At the HSE06 level, a tantalum interstitial (Ta<sub>i</sub>) in AlTaO<sub>4</sub> (C2/m, #12) shows a (+2/+1) charge transition level above the VBM of 3.99 eV, a (+2/+1) charge transition level below the CBM of 1.76 eV, a (+1/0) charge transition level above the VBM of 4.65 eV, a (+1/0) charge transition level below the CBM of 1.10 eV, a (0/-1) charge transition level above the VBM of 5.01 eV and a (0/-1) charge transition level below the CBM of 0.73 eV.

According to HSE06, the (001) surface of NiSO4 (Cmcm) (ending in half a plane of Ni over O, from the bulk band edges) has a VBM depth below vacuum of 7.4 eV.

At the r²SCAN with HSE06 band edges level, a missing phosphorus atom (V<sub>P</sub>) in ordered GaAs<sub>0.875</sub>P<sub>0.125</sub> (F-43m, #216) (in the growth limit that most favours this defect) shows a formation energy with the Fermi level at midgap of 2.75 eV.

According to HSE06, a selenium interstitial (Se<sub>i</sub>) in CdBe<sub>2</sub>Se<sub>3</sub> (Fdd2, #43) has a (+2/+1) charge transition level above the VBM of 0.31 eV, a (+2/+1) charge transition level below the CBM of 3.03 eV, a (+1/0) charge transition level above the VBM of 0.52 eV, a (+1/0) charge transition level below the CBM of 2.82 eV, a (0/-2) charge transition level above the VBM of 2.49 eV and a (0/-2) charge transition level below the CBM of 0.85 eV.

At the r²SCAN with HSE06 band edges level, fluorine on the oxygen site (F<sub>O</sub>) in Bi<sub>4</sub>V<sub>2</sub>O<sub>11</sub> (Cm, #8) (at (0.32, 0.25, 0.71) on the 4b Wyckoff position) (remark: further charges may be stable; The perfect crystal gains by a distortion that a defect or a carrier set off in another calculation, so it is probably unstable at 0 K, and these numbers are for the undistorted form) shows a (+1/0) charge transition level above the VBM of 2.70 eV and a (+1/0) charge transition level below the CBM of 0.99 eV.

At the r²SCAN level, the (001) surface of La3SnO2 (I4/mmm) (ending in LaSn over O) shows a workfunction of 3.0 eV.

According to r²SCAN+U, the (11-1) surface of YMoO4 (C2/c) (ending in half a plane of O over Mo, from the bulk band edges) has a VBM depth below vacuum of 6.7 eV.

At the r²SCAN level, the (001) surface of IrAl<sub>4</sub>Ge (I4<sub>1</sub>/amd, #141) (terminated by a half layer of Al over IrGe) shows an E<sub>surf</sub> of 1.8 J m-2.

According to r²SCAN, the (100) surface of high-temperature Ru<sub>2</sub>Ge<sub>3</sub> (terminated by a half layer of Ge over Ge and 2 Ru) has a workfunction of 4.8 eV.

At the r²SCAN level, the (110) surface of HfZr<sub>3</sub>O (Pm-3m, #221) (terminated by 2 Zr over HfZrO) shows a workfunction of 3.2 eV.

According to r²SCAN, the (0001) surface of CaAuSb (P6<sub>3</sub>mc, #186) (terminated by a half layer of Ca over Au) has a workfunction of 1.6 eV.

At the HSE06 level, the (11-20) surface of Na<sub>3</sub>Ca<sub>3</sub>InP<sub>4</sub> (P6<sub>3</sub>mc, #186) (terminated by Na (out of NaCa) over P, Ca (out of NaCa) and NaCaInP<sub>2</sub>, from the bulk band edges) shows an E<sub>vac</sub> − E<sub>CBM</sub> of 1.2 eV.